| Compound | Space group | System | Theory | Lowest Γ-point phonon frequency excluding acoustic modes (imaginary reported as negative) [cm^-1] |
|---|---|---|---|---|
| AsGaIn3N3 | P3m1 | - | r2SCAN | 33.71 |
| FeNbTi2V2 | C2/m | -4.5% equibiaxial strain in (100) | HSE06 | 110.6 |